{"compound": "W", "space_group": "Im-3m", "system": "solute Ag on the (110) surface, unreconstructed, with the step along [1-11], on the vicinal (5 4 -1) surface with terraces 11.6 Å wide, one Ag per 8.2 Å of step, with Ag in place of a step-edge W atom", "method": "DFT (PBEsol)", "remark": "converged only to about 0.04 eV", "work-function shift Δφ with respect to the clean surface [eV]": -0.03}
{"compound": "Cu", "space_group": "Fm-3m", "system": "adsorbed atomic I on the (111) surface, unreconstructed, with the B step (close-packed, with a triangular microfacet), on the vicinal (332) surface with terraces 11.7 Å wide, one I per 7.6 Å of step, with I at the step, bonded to 2 Cu of the step's edge, 2 Cu of the terrace and 1 Cu of the step's foot", "method": "DFT (PBEsol)", "remark": "converged only to about 0.04 eV", "work-function shift Δφ with respect to the clean surface [eV]": -0.06}
{"compound": "cubic aluminum", "space_group": "Fm-3m, cubic", "system": "indium as a solute on the (111) face, In adatom attached to the close-packed B-type step (triangular microfacet) of unreconstructed vicinal (332), terrace width 13.1 Å, one In per 8.5 Å of step", "method": "DFT (PBEsol)", "remark": "converged only to about 0.04 eV", "work-function shift Δφ with respect to the clean surface [eV]": 0.02}
{"compound": "cubic molybdenum", "space_group": "Im-3m, cubic", "system": "antimony as a solute on the (110) face, surface: vicinal (5 4 -1), unreconstructed, step direction: [1-11], terrace width: 11.5 Å, line density: 1 Sb per 8.1 Å of step, site: terrace center, top layer, substituting Mo", "method": "DFT (PBEsol)", "remark": "converged only to about 0.04 eV", "work-function shift Δφ with respect to the clean surface [eV]": -0.09}